Simulation summary

Crystal & Case & Functional & Remark & Shift in the O K-edge absorption threshold with respect to the same atom without the defect [eV] & Shift in the center of gravity of the O K-edge absorption relative to the same atom without the defect [eV] \\
\hline
Ga2O3 in the amorphous state & O atom (neighbours Ga at 1.85 Å (which has 4 O), Ga at 1.94 Å (5 O), Ga at 2.05 Å (5 O); 2.5 Å from the defect) at an O vacancy (charge +2; the missing O was bonded to 3 Ga; nearest metals Ga at 2.2 Å, Ga at 2.5 Å, Ga at 2.5 Å, Ga at 3.0 Å and Ga at 3.6 Å) & LAK with a full core hole on r2SCAN geometries & such values missed their lab check; a learned potential made the glass & -0.72 & -0.38 \\